1. BN (Fmm2), -3% uniaxial strain along [001]: LDA elastic strain energy 21.89 meV atom⁻¹, uniaxial stress (+ tensile, − compressive) -27.76 GPa
2. Sb2TeSe (P3m1), +2% biaxial strain in the (0001) plane: PBE+D3(BJ) elastic strain energy 5.452 meV atom⁻¹, mean in-plane stress (negative in compression) 1.510 GPa
3. Ge2SbAsSe5 (P3m1): GLLB-SC theoretical minimum direct band gap 0.418 eV
4. ZnSnO2 (zinc tin oxide) (P4mm): GGA-PBE (remark: doubtful) electron band mass 0.32 m_e